Task: estimate the DFT-LDA result for TiC (titanium(IV) carbide) in #194 (at 4 GPa).
Answer: average DOS within approximately ±0.2 eV of the Fermi level 0.260 states/eV per atom and average band velocity magnitude at EF 4.257 10⁵ m/s

Q: What does HSE06+D3 give for In₂Al₂Ga₂Te₅Se in #8 (+4.5% uniaxial strain along [010], other dimensions held)?
A: The average nearest-neighbor distance ⟨dNN⟩ is 2.621 Å, the shortest bond length from Ga to its first coordination sphere is 2.427 Å and the longest Ga–neighbour distance in the first coordination sphere is 2.727 Å.

Q: What does GGA-PBEsol give for BeFe₂Si in #123?
A: The average DOS within approximately ±0.2 eV of the Fermi level is 0.873 states/eV per atom, the average band velocity magnitude at EF is 3.289 10⁵ m/s, the spin polarization around the Fermi energy is -51.13 %, the maximum local spin moment is 0.607 Bohr magnetons, the Voigt-Reuss-Hill Poisson ratio ν_VRH is 0.260 and the isotropic aggregate VP is 7.944 km/s.

Task: estimate the DFT-LDA result for Pb₃Sb₂O₈ in #12 (+3% biaxial strain in the (001) plane, other dimensions held).
Answer: electron band mass 0.37 m₀

Q: What does HSE06+D3(BJ) give for C₆H₅ClN₂ in #2?
A: The computed min. direct gap is 3.555 eV.

Task: estimate the mBJ result for CaHF (calcium fluoride hydride) in #129.
Answer: median optical transition energy E_med 11.73 eV

Q: What does HSE06 hybrid DFT give for Mg6SnSiNF in F-43m?
A: The E_form is -0.7 eV per atom.

Task: estimate the GGA-PBEsol result for HfTi2PdNi3P4 in Pm (at 4 GPa).
Answer: mean atomic volume 14 Å³/atom

Task: estimate the HSE06 hybrid DFT result for K₂MgCoH₆ in #164.
Answer: average DOS within approximately ±0.2 eV of the Fermi level 0.241 states/eV per atom

Q: What does rVV10 give for B2 MgLa?
A: The incompressibility is 37 GPa.

Task: estimate the MS0 result for La2InSi2 in C2/m.
Answer: computed bandgap energy 0.0 eV

Task: estimate the HSE06 hybrid DFT result for Ag₂MnGaSe₄ in #40.
Answer: computed bandgap energy 0.0 eV

Task: estimate the rVV10 result for C₁₀H₈N₂Te₂ in #14.
Answer: E_form 0.0 eV per atom

Experiment gives unstrained GaP (F-43m) a smallest direct gap of 2.74 eV (gap at the Γ point).
Task: estimate the GLLB-SC result for GaP (gallium monophosphide) in #166 (+1.5% shear strain between [11-20] and [1-100]).
Answer: computed min. direct gap 1.840 eV

Task: estimate the r2SCAN meta-GGA result for Sr2CuWO6 in I4/m.
Answer: E_form -2.5 eV per atom

Q: What does PBEsol+DMFT give for MnCoPtAl in #216?
A: The highest long-lived on-site d-electron moment in the paramagnetic (PM) phase is 3.644 Bohr magnetons and the highest instantaneous on-site magnetic moment of the d electrons is 3.785 Bohr magnetons.